Calculated properties

When 4H-SiC (P63mc) with Sb on 6.25% of the C sites (3.0×10²¹ cm⁻³) (periodic array of neutral dopants, site beside 4 Si (hexagonal), at the undoped r2SCAN lattice, site symmetry 3m, no spin-orbit coupling) is calculated with r²SCAN (remark: not checked against measurements; another form is close in energy, and other methods may prefer it; the valence band edge is ill-defined), the computed mean energy of the second-lowest minority-spin Sb p level in the gap (above the valence band edge) is 1.33 eV, the computed bottom of the second-lowest minority-spin Sb p level in the gap (above the valence band edge) is 1.03 eV, the computed top of the second-lowest minority-spin Sb p level in the gap (above the valence band edge) is 1.85 eV, the filling of the second-lowest minority-spin Sb p level in the gap is 95 % and the share on Sb of the second-lowest minority-spin Sb p level in the gap is 43 %.